DFT results

With MS-B86bl, we obtain for a neutral platinum vacancy defect in Hf₂PtSi₂ (P4/mbm) (40-site supercell, all Δμ = 0 relative to the elemental phases) (remark: doubtful: it includes the strain energy of another functional's geometry) a defect formation enthalpy ΔH_f of 3.6 eV. Calculations on a neutral selenium vacancy defect in In₄HgSeTe₂ (P2/m) (32-site supercell, all Δμ = 0 relative to the elemental phases) with vdW-DF-cx (remark: doubtful: it includes the strain energy of another functional's geometry) yield a defect formation enthalpy ΔH_f of 1.6 eV.